r²SCAN gives tetragonal SrO$_2$(0 0 1) [No. 139] a valence band maximum below the vacuum level of 5.07 eV.

r2SCAN+rVV10 predicts that rhombohedral Sn$_2$P$_2$S$_6$(0001) [No. 148] has a valence band maximum below the vacuum level of 5.92 eV.

r²SCAN predicts that orthorhombic Al$_3$SiCN$_3$(0 1 0) [No. 31] has a valence band maximum below the vacuum level of 5.18 eV.

r²SCAN predicts that monoclinic Ti$_2$PoO$_6$(3 1 0) [No. 15] has a valence band maximum below the vacuum level of 6.93 eV.

r²SCAN predicts that orthorhombic K$_2$SnSi$_3$O$_9$·H$_2$O(0 1 0) [No. 19] has a valence band maximum below the vacuum level of 6.39 eV.

r2SCAN+rVV10 predicts that the (001) surface of HgSn6 [Cmcm] has a valence band maximum below the vacuum level of 4.40 eV.

r²SCAN gives the (121) surface of Gd2CuTiO6 [P21/m] a valence band maximum below the vacuum level of 5.83 eV.

r²SCAN gives monoclinic La$_3$Cu$_3$BiSb$_3$(2 0 $\bar{1}$) [No. 5] a valence band maximum below the vacuum level of 3.32 eV.

r2SCAN+rVV10 predicts that the (1 1 $\bar{2}$) facet of rosickyite (S) has a valence band maximum below the vacuum level of 6.19 eV.

r²SCAN gives orthorhombic Na$_2$BeF$_4$(0 1 0) [No. 40] a valence band maximum below the vacuum level of 8.50 eV.

r²SCAN predicts that orthorhombic NaTlS(0 0 1) [No. 62] has a valence band maximum below the vacuum level of 4.01 eV.

r²SCAN predicts that the (110) surface of Si4C3 [I213] has a valence band maximum below the vacuum level of 4.77 eV.

r2SCAN+rVV10 predicts that the (0 1 0) facet of orthorhombic SiO(SO$_3$) [No. 33] has a valence band maximum below the vacuum level of 7.14 eV.

r²SCAN gives the (11-2) surface of MgTi(PO4)2 [C2/m] a valence band maximum below the vacuum level of 7.52 eV.

r²SCAN predicts that the (10-10) surface of Ga4SiAs4 [P31m] has a valence band maximum below the vacuum level of 5.05 eV.

r2SCAN+U gives calcite-type CrBO$_3$(10$\bar{1}$4) a valence band maximum below the vacuum level of 6.68 eV.

r2SCAN+rVV10 predicts that monoclinic CsTl$_3$Sn$_4$S$_6$(1 0 0) [No. 4] has a valence band maximum below the vacuum level of 4.49 eV.

r2SCAN+rVV10 predicts that the (001) surface of Ti2O3(TeO3) [P21/c] has a valence band maximum below the vacuum level of 5.27 eV.

r2SCAN+U predicts that rhombohedral Ca$_3$WO$_6$(21$\bar{3}$4) [No. 148] has a valence band maximum below the vacuum level of 4.42 eV.

r2SCAN+rVV10 predicts that monoclinic RuAsSe(1 0 0) [No. 14] has a valence band maximum below the vacuum level of 5.44 eV.

r²SCAN gives rhombohedral Sr$_6$ScAl(BO$_3$)$_6$(11$\bar{2}$0) [No. 148] a valence band maximum below the vacuum level of 3.82 eV.

r2SCAN+rVV10 predicts that tetragonal BeSiN$_2$(1 1 2) [No. 115] has a valence band maximum below the vacuum level of 6.41 eV.

r²SCAN gives the (001) surface of Cs2ZnPb [P42/m] a valence band maximum below the vacuum level of 1.57 eV.

r2SCAN+rVV10 gives rhombohedral AuInO$_2$(01$\bar{1}$2) [No. 166] a valence band maximum below the vacuum level of 5.18 eV.